Simulation summary

ωB97M(2)//PBE0-D3(BJ) run on gas-phase reaction AlCl2(acac) → AlCl2 + acac, acac: acetylacetonato (remark: not checked against measurements) finished: bond dissociation enthalpy at 298 K = 586.0 kJ/mol
DD-RSH-CAM run on rhombohedral PZT 50/50 (Pb2ZrTiO6) (space group R3m), nitrogen interstitial defect (N(i)) (remark: the guest may have taken a host atom's site) finished: distance from the N atom to its nearest neighbour, Ti (charge -3) = 1.84 Å
HSE06 (partly with r2SCAN force constants) + T-matrix run on 4H-silicon carbide (space group P6_3mc), lanthanum atom occupying a carbon lattice site (La(C)), 4H polytype, hexagonal (h) C site, charge -1, La relaxed off the site (remark: not checked against measurements; the defect's scattering is probably a little low; a weak resonance can come from the cell's size; from a small supercell, whose images affect the defect strongly) finished: resonant phonon-scattering frequency = 3.5 THz
B2GP-PLYP-D3(BJ)//ωB97X-D3(BJ) run on the gas-phase dissociative ionization e⁻ + Si2H5Cl → SiH2ClSiH2⁺ (rearranged) + H + 2 e⁻, parent molecule: chlorodisilane (remark: not checked against measurements) finished: thermochemical threshold energy at 0 K = 10.89 eV
scalar-relativistic MP2 run on zirconium–molybdenum neutral-atom pair in isolation, lowest electronic state found, relative to the separate atoms (remark: not checked against measurements; less sure, as one determinant describes the pair poorly; far from CCSD(T), as second order isn't enough) finished: interaction energy (1.8 Å apart) = -3.535 eV
ωB97M-V//ωB97X-D3(BJ) run on gas-phase DI process e⁻ + TaCl4(O2CH) → 2e⁻ + TaCl4⁺ + O2CH (remark: not checked against measurements) finished: thermochemical threshold energy at 0 K = 11.47 eV
r2SCAN meta-GGA run on α-Al2O3 (space group R-3c), S migration by the interstitial mechanism, path: the lowest for long-range travel, charge +2 (remark: a rival form or path lies close; not checked against measurements) finished: lowest principal value of the saddle's elastic dipole less the ground state's orientation average (positive if it expands the crystal) = -9.7 eV, middle principal value of the saddle's elastic dipole less the ground state's orientation average (positive if it expands the crystal) = -1.5 eV, highest principal value of the saddle's elastic dipole less the ground state's orientation average (positive if it expands the crystal) = 24.8 eV
RPBE//rev-vdW-DF2 run on SiHN(CH3)2 on the Mo/Si-terminated (110) surface of tetragonal MoSi2 (remark: the same calculation in rev-vdW-DF2 missed its lab check) finished: formation energy (against CH4(g), NH3(g), SiH4(g) and H2(g)) = 1.76 eV
r2SCAN+rVV10 run on vacancy-compensated Gd-doped Pca2₁ HfO2, Gd on 12.5% of cation sites and vacancies on 3.12% of O sites, (001) film at -2% biaxial strain, one quasi-random Hf28Gd4O62 cell, single domain, axis 1 the long one and 3 along the polarization as counted from fluorite (remark: functionals disagree widely) finished: clamped-ion piezoelectric constant e33 = 0.53 C/m², internal-strain part of the piezoelectric constant e33 = -1.04 C/m²
ωB97X-D3(BJ) run on gaseous BH(NMe2)⁺, singlet, cation of: (dimethylamido)hydridoboron finished: Hirshfeld charge on the B atom = 0.50 e, Hirshfeld charge on the lone H on the central B = 0.07 e, Hirshfeld charge on the dimethylamido ligand = 0.43 e
harmonic transition-state theory on RPBE//rev-vdW-DF2 run on the reaction cyclo[CCCCHCHCH]* → CCHCHCHCC* on Al-terminated RuAl(100) (remark: only an estimate, as no saddle converged) finished: log10 of the forward rate constant in s⁻¹ (200 °C) = -11.8, log10 of the forward rate constant in s⁻¹ (300 °C) = -7.4, log10 of the forward rate constant in s⁻¹ (400 °C) = -4.4, log10 of the backward rate constant in s⁻¹ (300 °C) = 7.3
RPBE on rescaled r2SCAN geometries run on cubic copper (Cu) (space group Fm-3m), free-standing (111) slab, 1.24 nm thick,, 6 atomic layers, with 9 O atoms/nm² adsorbed in an ordered layer on the top face (remark: this method missed its lab check on elements' work functions) finished: work function (mean of the top and bottom faces) = 5.52 eV
PBEsol on HSE06 geometries run on low quartz (silicon dioxide), carbon atom occupying an oxygen lattice site complexed with a tin atom occupying a silicon lattice site (C(O)–Sn(Si)), charge -1, spin 1/2, about C1 symmetry, nucleus: Si with 3 O at 1.62 to 1.65 Å and 1 C at 1.78 Å, 1.78 Å from the atom with the most spin (remark: the isotropic part lacks core polarization) finished: isotropic ²⁹Si hyperfine coupling a = 39.0 MHz, axial ²⁹Si hyperfine coupling b (A∥ = a + 2b) = -2.74 MHz
optB88-vdW//rev-vdW-DF2 run on Si-terminated IrSi(011) slab (axes b < a < c) carrying adsorbed CH3CHO (remark: the same calculation in rev-vdW-DF2 missed its lab check on binding energies) finished: harmonic free energy of adsorption at 10 Pa (200 °C) = -0.23 eV, harmonic free energy of adsorption at 10 Pa (300 °C) = 0.05 eV, harmonic free energy of adsorption at 10 Pa (400 °C) = 0.33 eV
ωB97X-D3(BJ) run on gas-phase formation of IrHF5 and SiF(CH3)3 from IrF6 and SiH(CH3)3 via ligand exchange finished: reaction entropy at 298 K and 1 bar = 33.3 J/(mol K), zero-point contribution to the reaction enthalpy = -2.1 kJ/mol
ωB97M-V/SMD//B3LYP-D4 run on IM2 along the aqueous-phase pathway for Si–N bond breaking by the H2F3⁻ anion in the Si(NH2)3-N(SiH3)2 cluster model of silicon nitride, 3 further explicit waters, etchant at 1 mol/L, associative path; at this point: adduct finished: Si-N Wiberg bond order (bond to the leaving group) = 0.53, intrinsic atomic orbital charge on the central Si = 1.74 e, intrinsic atomic orbital charge on the leaving N = -1.13 e, Si-F Wiberg bond order (new bond) = 0.48
HSE06 on r2SCAN geometries run on indium gallium oxide (amorphous, 3 In per 1 Ga), O atom (bonded to 2 In and 1 Ga; 2.67 Å from the defect) at an O vacancy holding one H (charge -1; as H on metal; the missing O was bonded to 3 In and 1 Ga; nearest metals Ga at 1.3 Å, In at 1.7 Å, In at 2.6 Å, In at 2.6 Å and In at 3.7 Å) (remark: such values missed their lab check; a learned potential made the glass; metals trap two of the electrons, and in HSE06 such forms are almost never as stable as charge +1) finished: quadrupole coupling C_Q of ¹⁷O = 5.79 MHz
HISS run on oxygen vacancy, low-density amorphous InGaZnO4, 5.24 g/cc, 168-atom sample no. 3 (remark: a learned potential made the glass; not checked against measurements; corrected for the glass's own relaxation) finished: transition level below conduction band (+2/0, between each charge's most stable site) = 0.10 eV
LC-ωPBE-D3(BJ)/SMD//B3LYP-D4 run on wet-etch reaction in which liquid water breaks the Si-Si bond of silicon modeled as a Si(OH)3-SiH3 cluster, 6 further explicit waters, in pure water, an alternative to the lowest path found, associative path (remark: this method missed its lab check) finished: Gibbs energy barrier at 25 °C (largest rise from the reactants or any minimum reached first) = 103.0 kJ/mol
rev-vdW-DF2//PBE0-D3(BJ) run on gas-phase reaction AlH2(N(CH3)2) → AlH(N(CH3)2) + H (remark: not checked against measurements) finished: reaction enthalpy at 298 K = 349.6 kJ/mol
DFT (PBEsol) run on monoclinic hafnium dioxide (HfO2) (space group P2_1/c), baddeleyite structure, axes a < b < c, β = 100°, in tension along [001], other stresses relaxed finished: true tensile stress (at 1% tensile strain) = 2.03 GPa, true tensile stress (at 2.5% tensile strain) = 5.61 GPa, true tensile stress (at 5% tensile strain) = 12.2 GPa, true tensile stress (at 6.2% tensile strain) = 15.1 GPa, true tensile stress (at 7.5% tensile strain) = 17.7 GPa, true tensile stress (at 8.1% tensile strain) = 18.6 GPa
LDA on r2SCAN+rVV10 geometries run on freestanding anatase (I41/amd) TiO2 (001) slab with 10 cation layers, bare (remark: not checked against measurements) finished: surface energy (mean of both faces) = 1.32 J/m², magnitude of the difference between its faces' vacuum levels = 0.01 eV
ωB97M-V/C-PCM//B3LYP-D4 run on combined attack of HF(aq) and H3O⁺(aq) that cleaves the Si–N bond in silicon nitride modeled as the cluster Si(NH2)3-NHSi(NH2)3, 3 further explicit waters, etchant at 1 mol/L, its parts already together, an alternative to the lowest path found, associative path (remark: this method missed its lab check; ωB97M-V's Si-N barriers are far below those from measured etch rates) finished: Gibbs energy barrier at 25 °C (largest rise from the reactants or any minimum reached first) = 69.8 kJ/mol
LAK ΔSCF on r2SCAN geometries run on non-crystalline In–Ga–Zn oxide with [In]:[Ga]:[Zn] = 1:3:6, O atom (neighbours Zn at 1.86 Å (which has 4 O), Zn at 1.90 Å (5 O), Zn at 1.92 Å (4 O)), defect-free, quenched sample 1 (remark: not checked against measurements; a learned potential made the glass) finished: core-level O 1s binding-energy shift (relative to its element's mean in the defect-free film) = -0.92 eV
PBE0-D3(BJ)/SMD//B3LYP-D4 run on aqueous cleavage of the P-O bond of PO(OH)2-OPO(OH)2 (a cluster model of phosphosilicate glass) by HF with H3O⁺, 3 further explicit waters, etchant at 1 mol/L, its parts already together, associative path (remark: this method missed its lab check; the change with temperature is unreliable) finished: log10 of the Eyring rate per bond in s⁻¹ (80 °C, 1 mol/L of preassociated etchant) = 0.8
PBE0-D3(BJ) run on gas-phase reaction AlHMe2 + H2O → AlHMe(OH) + CH4 (remark: not checked against measurements; the reactants first form a complex; the barrier from the reactants' complex may be much higher) finished: activation enthalpy at 298 K (one step, from separated reactants) = -21.8 kJ/mol, activation entropy at 298 K and 1 bar (one step, from separated reactants) = -154 J/(mol K)
optB88-vdW//rev-vdW-DF2 run on the reaction Mo(NH3)F3* → Mo(NH2)F3* + H* on Mo/N-terminated β-Mo2N(001) (remark: this method puts whole depositions too far uphill) finished: reaction energy (each species adsorbed separately) = -0.96 eV
HSE06 hybrid DFT run on Cl replacing O in the TiN(001)/m-ZrO2(010)/TiN(001) MIM stack, 2.3 Å from the electrode's outer plane at interface 1, at a site bonded to 1 Ti + 2 Zr, 9.2×10¹³ per cm² (remark: one site in one model; includes another atom's leaving its site; not checked against measurements) finished: formation energy at the electrode's Fermi level (against Cl2 molecules and O2 molecules) = 4.47 eV
LAK + defect scattering theory run on orthorhombic lutetium monosilicide (LuSi) (space group Cmcm), silicon displaced off-center from the lutetium lattice site (remark: not checked against measurements) finished: residual resistivity in the dilute limit (averaged over directions) = 44.1 μΩ cm per at.%
B2GP-PLYP-D3(BJ)//ωB97X-D3(BJ) run on gas-phase dissociative ionization e⁻ + AlCl2(dmp) → AlCl2⁺ + dmp + 2 e⁻, dmp: 3-dimethylaminopropyl (remark: not checked against measurements) finished: thermochemical threshold energy at 0 K = 12.57 eV
B2GP-PLYP-D3(BJ)//ωB97X-D3(BJ) run on gas-phase dissociative ionization e⁻ + Zn(NMe2) → Zn + NMe2⁺ + 2 e⁻ (remark: not checked against measurements; a ground state's spin is unsure; the ion is taken intact, though it has a lower isomer) finished: thermochemical threshold energy at 0 K = 9.24 eV
PBEsol on HSE06 geometries run on a-Al2O3/a-InGaZnO4 stack, Ga vacancy with added 2 H (charge +1; 2.0 Å into the amorphous InGaZnO4 from the interface; nearest its centre are H at 1.4 Å, O at 1.5 Å and O at 1.6 Å) in a stack (remark: atoms' shifts narrowly missed their lab check; one small model of the interface; includes a wider rearrangement of the stack; a lower structure may be missing) finished: initial-state O 1s binding-energy shift caused by the defect (one atom 3.1 Å from the defect's centre) = 0.28 eV, initial-state Zn 2p binding-energy shift caused by the defect (one atom 3.1 Å from the defect's centre) = -0.02 eV, initial-state O 1s binding-energy shift caused by the defect (one atom 3.2 Å from the defect's centre) = 1.65 eV, initial-state Al 2p binding-energy shift caused by the defect (one atom 3.3 Å from the defect's centre) = 0.38 eV, initial-state Ga 2p binding-energy shift caused by the defect (one atom 3.3 Å from the defect's centre) = -0.12 eV, initial-state Ga 2p binding-energy shift caused by the defect (one atom 3.4 Å from the defect's centre) = 0.27 eV